Computed values

Formula & Symmetry & Functional & Remark & Formation enthalpy [eV atom⁻¹] \\
\hline
orthorhombic Ga$_{3}$AlBa$_{4}$O$_{10}$ & Fmm2 & PBEsol & - & -2.4 \\
scheelite-type lutetium orthovanadate & I4$_{1}$/a & r2SCAN & - & -3.3 \\
TiMoCAs & P-6m2 & PBEsol & - & -0.7 \\
monoclinic Ga$_{4}$InAlP$_{2}$Sb$_{4}$ & Cm & r²SCAN+SOC & doubtful: it includes the strain energy of another functional's geometry & -0.2 \\